Computed values

PBEsol on r²SCAN geometries predicts that a Rh-on-W substitution in tungsten mononitride (space group Pm-3m, #221) (remark: not checked against measurements) has a solution energy of Rh relative to bulk Rh and bulk W of 2.16 eV. harmonic transition-state theory on r²SCAN+rVV10//rev-vdW-DF2 gives the reaction Si3H8* → SiH3SiH2* + SiH3* on Si-terminated CoSi2(111) precovered with 6.3 CH2CHCH2 per nm² (1.12 nm² cell) (remark: the same calculation in rev-vdW-DF2 missed its lab check on clean surfaces' barriers; the surface itself rearranges; the layer rearranges into a higher form than its reference, and a lower one may exist; the search may have missed a lower arrangement of the layer; no saddle, and the path may rise further) a log10(k<sub>rev</sub>/s⁻¹) at 300 °C, per site at unit coverages of 5.1. LAK on r²SCAN geometries predicts that an O atom (bonded to 1 In and 3 Zn; 3.57 Å from the defect) at an O vacancy with one H 2.4 Å away (charge -1; as H on metal; the missing O was bonded to 1 In, 1 Ga and 2 Zn; the metals nearest to the vacant site are Zn at 1.5 Å, Zn at 1.6 Å, In at 2.0 Å, Ga at 3.0 Å and Ga at 3.6 Å) in non-crystalline In–Ga–Zn oxide with [In]:[Ga]:[Zn] = 1:1:2 (remark: such values missed their lab check; a learned potential made the glass; it may ionize in a larger cell; metals trap two of the electrons, and in HSE06 such forms are almost never as stable as charge +1; includes a lasting rearrangement of the glass) has a C_Q(¹⁷O) of -1.25 MHz. r²SCAN-D4/SMD//B3LYP-D4 predicts that H<sub>3</sub>O⁺-assisted cleavage of the Si–O bond by HF in water for the Si(GeH<sub>3</sub>)<sub>3</sub>-OH cluster model of SiGe (reactants plus 3 explicit H2O, preformed etchant complex conc. 1 M, associative mechanism) (remark: this method missed its lab check; no saddle was found, so a constrained structure stands in for it) has a ΔG<sub>TS2</sub> relative to the free reactants (Si-O breaking, T = 25 °C) of 54.6 kJ mol⁻¹. r²SCAN+rVV10 predicts that a gain peak (mostly the O-H stretch of weakly hydrogen-bonded OH bonded to two Zn) in the infrared difference spectrum (after less before, reacting groups only, field normal to the surface, 20 cm-1 line width) of the step O-H* + O-MoO2Cl* → (O)2MoO2* + HCl (earlier: MoO2Cl2 binds at O-H and loses Cl as HCl) on amorphous InGaZnO<sub>4</sub> surface with 6.9 OH groups per nm² (simulation cell of 1.2 nm²) (remark: not checked against measurements; one small patch, and a learned potential made the glass; the product may have lower forms) has an increase in I<sub>IR</sub> per cell, reported as one line of the same peak amplitude of 11 km/mol. LAK on r²SCAN geometries predicts that an O atom (bonded to 4 In; 2.84 Å from the defect) at an O vacancy holding one H (charge +1; as H on metal; the missing O was bonded to 1 In, 1 Ga and 1 Zn; nearest metals Zn at 1.9 Å, In at 2.2 Å, In at 3.0 Å, Zn at 3.1 Å and Zn at 3.1 Å) in amorphous In-Ga-Zn oxide (In:Ga:Zn = 2:1:3) (remark: such values missed their lab check; a learned potential made the glass; includes a lasting rearrangement of the glass) has a C_Q(¹⁷O) of 2.20 MHz. rev-vdW-DF2 predicts that the reaction Ni(CH2CHCH2)(Cp)* → Ni(cyclo[CCHCHCHCH])(CH2CHCH2)* + H* on Al/Ni-terminated NiAl(110) precovered with 3.0 (Cp) per nm² (A = 1.64 nm²) (remark: this method missed its lab check on clean surfaces' barriers; the clean surface's cell may differ in width) has a TS energy shift, covered minus clean surface, gas-referenced of 0.94 eV. HSE06 predicts that a Se-on-O substitution in monoclinic zirconium dioxide (space group P2<sub>1</sub>/c, #14) (at the O site with 4 Zr neighbors (average distance 2.21 Å), spin moment 0 μB in the +6 charge state and 1 μB in the +5 charge state, with the +6 charge state in a metastable structure) (remark: it has rearranged away from the named sites; one charge is never the lowest (negative U); an unsure charge correction; such energies were too low in their lab check) has a photon energy of vertical emission on electron capture at charge +6, if radiative of 1.29 eV. HSE06 on r²SCAN+rVV10 geometries predicts that o-HfO<sub>2</sub> (Pca2_1) anion-doped with Se on 1.56% of the anion sublattice (zero stress, Hf<sub>32</sub>O<sub>63</sub>Se supercell, homogeneous polarization switching via the tetragonal phase) (remark: not checked against measurements; the tetragonal structure is no minimum here, so the path may pass by others) has a ferroelectric switching barrier of 95.6 meV per formula unit. RPBE//rev-vdW-DF2 gives HCOOH* → CHOH* + O* on Ru(0001) at a TMM precoverage of 2.9 nm⁻² (1.02 nm² cell, tmm: trimethylenemethane) (remark: not checked against measurements; an adsorbed state may be short-lived) an energy change of the surface reaction, each species adsorbed on its own of -0.04 eV. RPBE//rev-vdW-DF2 gives the elementary step NH<sub>3</sub>* → NH<sub>2</sub>* + H* on the Rh(111) surface precovered by 2.5 Me-amd nm⁻² (1.57 nm² cell, Me-amd: N,N'-dimethylacetamidinate) (remark: the clean surface's cell may differ in width) a TS energy shift, covered minus clean surface, gas-referenced of 0.26 eV. HSE06 on r²SCAN geometries gives interstitial gallium atom at a 30° Shockley partial dislocation in silicon (space group Fd-3m, #227) (Burgers vector 1/6⟨112⟩, line along ⟨110⟩, glide plane (111), core structure: glide set, with its core atoms paired along the line, one defect per 15.4 Å of line) (remark: the same calculation in r2SCAN missed its lab check) a defect–dislocation binding energy for q = +1, positive for attraction of 1.60 eV. LC-ωPBE-D3(BJ)/SMD//B3LYP-D4 predicts that the aqueous cleavage of the Si-N bond of Si(NH2)F2-NHSiH3 (a cluster model of silicon nitride) by water (helped by NH3) (3 further explicit waters, etchant at 1 mol/L, associative path) (remark: this method missed its lab check) has a relative free energy ΔG of the adduct INT3 at 25 °C with the separated reactants as reference of -4.2 kJ mol⁻¹, a free energy ΔG of the fourth reaction intermediate referenced to infinitely separated reactants (adduct, 25 °C) of -8.7 kJ mol⁻¹, a ΔG of the fifth intermediate (adduct) vs. separated reactants at 25 °C of -34.9 kJ mol⁻¹, a free energy of the sixth transition state (Si-N bond breaking) relative to the isolated reactants at 25 °C of -13.9 kJ mol⁻¹ and a Gibbs free energy of the product complex relative to the separated reactants at 25 °C of -47.5 kJ mol⁻¹. PBEsol ΔSCF on r²SCAN+rVV10 geometries gives a Si atom (bonded to 3 Cl and Si) of intact adsorbed Si2Cl6 on bare (001) surface of monoclinic HfO<sub>2</sub> (adsorbate coverage of 0.95 per nm²) (remark: its lab check passed, but had no case like this; the surface is metastable, as it has a lower form; at best metastable, as a reacted form is lower) a Si 2p3/2 binding energy (referenced to the vacuum level of the adsorbate-free surface, calibrated to one measured line) of 107.37 eV. HSE06 on r²SCAN geometries gives a primary F recoil in aluminium fluoride (176-atom α-AlF<sub>3</sub> supercell at 0 K, knock-on atom bonded to 2 Al, direction [-0.58 -0.37 0.94 1], angle to nearest bond 82°, miss distance 0.9 Å at the F atom 2.8 Å ahead, single MD run after a 18.8 eV kick) (remark: not checked against measurements) a trajectory's peak potential energy above that of the defect-free crystal of 13.08 eV. r²SCAN+rVV10//rev-vdW-DF2 predicts that CH<sub>3</sub>CCH<sub>2</sub> adsorbed on the Hf/N termination of HfN(100) (remark: the same calculation in rev-vdW-DF2 missed its lab check) has a formation energy ΔE<sub>f</sub> with respect to gaseous CH<sub>4</sub> and H<sub>2</sub> of 2.52 eV. PBEsol predicts that a C–vacancy defect pair (C<sub>i</sub>–V<sub>Y</sub>) in yttrium monosilicide (space group Cmcm, #63) (in a hole beside the vacant site) (remark: not checked against measurements; probably only metastable against splitting into two defects) has a formation energy relative to the most stable C site in the extreme Y-rich limit, where a native defect has zero formation energy of 6.00 eV, a formation energy relative to the most stable C site in the extreme Si-rich limit, where a native defect has zero formation energy of 1.43 eV and a formation energy relative to the most stable C site, at the midpoint of the chemical potential range of 3.22 eV. ωB97M-V/SMD//B3LYP-D4 with 12 explicit outer waters gives [Hf(HPO<sub>4</sub>)(OH)(H<sub>2</sub>O)<sub>4</sub>]+ in aqueous media (pentagonal bipyramidal, singlet, ligand bound by 2 phosphoryl O, protonated at phosphoryl O; ligand, in any protonation state: phosphate) a Σq_IAO(outer H2O) of 0.51 e. r²SCAN+rVV10 gives initially bare α-quartz SiO2(0001), closed by siloxane bridges, after replacing 4.9 O per nm² by 2 Cl each (1.44 nm² cell) (remark: a rebuilt layer, which a real surface needn't reach; from a provisional projection) a mean ICOHP in the unmodified structure for the back bonds to O that remain intact when surface Si binds 2 added Cl and is lifted of -9.17 eV and a mean ICOHP of unbroken Si–O backbonds after surface modification (lifted surface Si bound to 2 added Cl) of -8.58 eV. r²SCAN with semicore states predicts that an O atom (bonded to 3 In at 2.07 to 2.11 Å) in non-crystalline In–Ga–Zn oxide with [In]:[Ga]:[Zn] = 4:1:1 (quenched structure 7, no defects) (remark: such values missed their lab check; a learned potential made the glass) has a C_Q(¹⁷O) of 3.56 MHz. r²SCAN-D4/SMD//B3LYP-D4 predicts that the aqueous cleavage of the Sn-O bond of Sn(CH3)(OH)2-OSn(OH)2CH3 (a cluster model of a tin-oxo resist) by two HF (3 additional explicit water molecules, 1 M preassociated etchant, incoming ligand binds to the metal first) (remark: this method missed its lab check; includes the metal's uptake of water; the metal may hold too few waters; forms with a further bridge, which can be much lower, were left out) has a Gibbs free energy of the product complex relative to the separated reactants at 25 °C of -68.8 kJ mol⁻¹. harmonic transition-state theory on optB88-vdW//rev-vdW-DF2 gives the reaction Ir(MeCp)(cod)* + O* → Ir(MeCp)* + cyclo[CH(O)CH2CH2CHCHCH2CH2CH]* on Ir(111) precovered with 5.0 O per nm² (1.61 nm² cell, cod: 1,5-cyclooctadiene) (remark: the same calculation in rev-vdW-DF2 missed its lab check on clean surfaces' barriers; DFT didn't follow the whole path; may be too fast, as any rise to the separated fragments isn't counted) a lg(k<sub>f</sub>/s⁻¹) at 200 °C, site-normalised, unit coverages of -8.0, a lg(k<sub>f</sub>/s⁻¹) at 300 °C, site-normalised, unit coverages of -4.0 and a lg(k<sub>f</sub>/s⁻¹) at 400 °C, site-normalised, unit coverages of -1.3. PBEsol on rescaled r²SCAN geometries predicts that a free-standing 0.43 nm thick (10-11) film of NbSi2 (space group P6222) (11 atomic layers, both faces Si-terminated and cut 0.67 Å above the next Si layer) (remark: the relaxation wasn't fully converged; functionals differ widely on its moments) has an electronic density of states at the Fermi energy, N(E<sub>F</sub>) of 0.972 states/(eV atom). PBEsol predicts that Zn_5/h-BN monolayer (most stable structure located, not reacted with the substrate) (remark: the same calculation in r2SCAN+rVV10 missed its lab check; a larger cell may hold a lower, longer shape) has a cluster binding energy per atom vs. separated adatoms on the surface (positive = bound) of 0.36 eV, a dissociation energy for loss of one atom as an isolated adatom of 0.32 eV, an energy per atom relative to the bulk metal of 1.17 eV, an average binding energy per atom of the supported cluster, free-atom reference (positive = bound) of 0.41 eV and a reaction energy for dissociation into adsorbed fragments of 3 and 2 atoms of 1.09 eV. r²SCAN gives hydrogen interstitial defect in amorphous In-Al-Zn oxide of metal composition In:Al:Zn = 3:1:2 (0 charge state, H–Zn bond lengths 1.67 Å and 1.71 Å, shortest H···O distance 2.50 Å) (remark: a learned potential made the glass) a net Bader charge of H of -0.24 e. ωB97X-D3(BJ) gives gaseous Pt(vtms)(CO)2⁻ (doublet, anion of: dicarbonyl(vinyltrimethylsilane)platinum) a zero-point vibrational energy of 4.624 eV. LAK on r²SCAN geometries gives an In atom (bonded to 5 O at 2.07 to 2.24 Å) in a-InZnO (In:Zn = 5:1) (quenched structure 6, no defects) (remark: such values missed their lab check, which had only other elements; a learned potential made the glass) a ¹¹⁵In C_Q of 318 MHz. r²SCAN on HSE06 geometries predicts that an Ir-on-Ga substitution in gallium(III) nitride (charge 0, spin 1, about Cs symmetry, nucleus: N with 3 Ga at 1.92 to 1.93 Å and 1 Ir at 2.13 Å, 2.13 Å from the atom with the most spin) (remark: in a test radical the isotropic part was over 25% off the all-electron value) has an isotropic ¹⁴N hfcc of 20.6 MHz and a ¹⁴N dipolar HFCC A<sub>dip</sub> (A∥ = A<sub>iso</sub> + 2A_dip) of 3.45 MHz. r²SCAN ΔSCF on HSE06 geometries gives a Si atom (bonded to 1 H at 1.51 Å and 3 Si at 2.32 to 2.35 Å; bonded to the added H; 2.2 Å into the Si from the interface) at In on Si's site with added H (charge 0; 3.2 Å into the Si from the interface) in a stack of SiO<sub>2</sub> on (001)-oriented Si (remark: atoms' shifts narrowly missed their lab check; one small model of the interface; the frozen core made Si's shifts 12% too large in test molecules) an E<sub>B</sub>(Si 2p, with defect) − E<sub>B</sub>(Si 2p, same atom without defect) of 0.37 eV. r²SCAN predicts that an O atom (bonded to 2 Ga and 2 Zn; 2.95 Å from the defect) at interstitial H (charge +1; as a hydroxyl; nearest metals Zn at 2.5 Å, Ga at 2.7 Å, In at 2.8 Å, Zn at 3.0 Å and Zn at 3.1 Å) in non-crystalline In–Ga–Zn oxide with [In]:[Ga]:[Zn] = 1:3:6 (remark: not checked against measurements; a learned potential made the glass; without the cell's charged background, about 0.2 eV higher per unit of positive charge; with the core hole its sign may differ) has an O 1s BE shift (initial state only) vs. mean O BE of the defect-free film of 0.27 eV and an initial-state O 1s core-level binding energy shift relative to the same atom in the defect-free structure of -0.08 eV. DD-PBE0 on HSE06 geometries predicts that F on O's site next to a vacancy of Y in cubic Y2O3 (space group Ia-3) (charge -1, spin 1/2, on the Y site with 6 O at a mean 2.28 Å, about C1 symmetry, nucleus: Y with 6 O at 2.11 to 2.40 Å, 2.4 Å from the atom with the most spin) (remark: this charge is never the stable one) has a ∫(ρ↑ − ρ↓) dV over the atom's Voronoi cell of -0.005 electrons. rev-vdW-DF2 predicts that the elementary step CH<sub>4</sub>* → CH<sub>3</sub>* + H* on CoAl(110) (Al/Co termination) precovered with 7.7 CH<sub>3</sub> nm⁻² (A = 0.91 nm²) (remark: this method missed its lab check on clean surfaces' barriers; the barrier may be too high, as the path starts above the reactants' lowest state; the program warned about an electronic state) has a forward barrier E<sub>a</sub>,fwd, referenced to the adsorbed reactant of 1.38 eV, an apparent activation energy relative to the gas-phase reactant of 1.23 eV and a TS energy shift, covered minus clean surface, gas-referenced of 0.76 eV.